First-principles data

At the DFT (PBEsol) level, HgFeC4N4S4 in #82 shows a unit-cell parameter a of 11.08 angstrom and a cell parameter along the c axis of 4.720 angstrom. According to DFT (PBEsol), Ru substituting for Fe (8-fold site) in Fe5Al6 in C2/m (1 in 15) has a unit-cell parameter a of 7.120 angstrom, a b-axis length of 11.85 angstrom, a cell parameter along the c axis of 3.993 angstrom, an average distance from the impurity site to the 8 nearest atoms of 2.486 angstrom and a relative change in mean atomic volume of 1.163 %.